Computed values

Compound  Symmetry  Case  Functional  Remark  Result
Zr3TiO8  I-42m  +0.8% biaxial strain in the (001) plane  HSE06  doubtful  CBM effective mass 1.51 m_e
MnCuNi2Al4  P4/mmm  -  PBEsol+DMFT  -  maximum PM-phase persistent d-shell moment 2.095 μB; max. instantaneous d moment 2.614 μB
Zn2Ga2N2SO  Pm  -  HSE06  -  computed lowest direct band-gap energy E_dir 1.514 eV; directional harmonic mean hole mass ⟨1/mh*⟩⁻¹ 0.490 m_e
NaUSe4  R-3m  -  MS-PBEl  doubtful: this method may have relaxed the cell to another structure than the given one  volume 27.3 Å3/atom
Ca2B2SiO7  P-421m  -1% uniaxial strain along [100]  r2SCAN  -  computed lowest direct band-gap energy E_dir 6.745 eV
Ba2MnB2O6  C2/m  spins alternating (001) planes  DD-RSH-CAM  -  net magnetic moment μ 0.00 Bohr magnetons per atom
TaCo3  P63/mmc  -  PBEsol  -  D(E) averaged from about 0.2 eV below to about 0.2 eV above EF 0.908 states/eV per atom
AlGaNb2O8  Cm  -  MACE-MPA-0 (machine-learned potential)  -  volume 12.7 Å3/atom
ZrTaMo2S8  Pmm2  +2% biaxial strain in the (010) plane  HSE06  -  computed Eg 0.00 eV
MgV2B6  P6/mmm  -  TPSS  -  volume 8.2 Å3/atom
Co2WSi3  P-4m2  -  RPA@r2SCAN  -  formation energy per atom -0.23 eV per atom
C6Cl4S6Fe2  C2/m  at 2 GPa  rVV10  -  volume 22.2 Å3/atom